Computed values

formula & symmetry & functional & linear dichroism of the S K edge [Mb] & depth of the S K edge's first peak under the conduction band by the Bethe-Salpeter equation [eV] \\
\hline
KBiCu2S3 & P-1 & BSE on r²SCAN & 0.40 & 0.2 \\
monoclinic In3YS6 & P2_1/m & BSE on r²SCAN & 0.21 & 0.1 \\
rhombohedral Sb2TeS2 & R3m & BSE on r²SCAN & 0.14 & -1.8 \\
trigonal Sn2Sb2Te4S & P-3m1 & BSE on r²SCAN & 0.13 & -1.1 \\
orthorhombic SnAlCuS4 & Imma & BSE on r²SCAN & 0.26 & 0.0 \\
cubic RhBiS & P2_13 & BSE on r²SCAN & 0.00 & -0.3 \\
orthorhombic GaPSe2S2 & P222 & BSE on r²SCAN & 0.56 & 1.8 \\
AgBi3S5 & C2/m & BSE on r²SCAN & 0.28 & -1.1 \\
monoclinic sodium orthothioborate (Na3BS3) & C2/c & BSE on r²SCAN & 0.22 & 2.1 \\
tetragonal lanthanum copper oxysulfide (LaCuOS) & P4/nmm & BSE on r²SCAN & 0.18 & -1.3 \\
tetragonal Al2CuAgS4 & I-42m & BSE on r²SCAN & 0.07 & -0.9 \\
orthorhombic HgAg2SI2 & Cmc2_1 & BSE on r²SCAN & 0.70 & 0.8 \\
Ge4Se3S & Pmn21 & BSE on r²SCAN & 0.05 & -1.1 \\
CuBSeS & Cc & BSE on r²SCAN & 0.28 & 0.1 \\
orthorhombic sulphur (S) & Pnnm & BSE on r²SCAN & 0.45 & 1.8 \\
Ag2Ga2TeS3 & C2 & BSE on r²SCAN & 0.09 & -0.5 \\